When a sheet of W2S3Se (space group Pc, No. 7) (layer number N = 1) is calculated with rVV10 (remark: doubtful), the electron affinity is 3.74 eV.
When Mg substituting for Sc (site 2 of 2) in Sc2PbHfO6 (space group R3) (1 in 8) is calculated with r2SCAN meta-GGA, the net spin moment of the cell is 1 μB and the largest spin moment on one atom is 0.170 μB.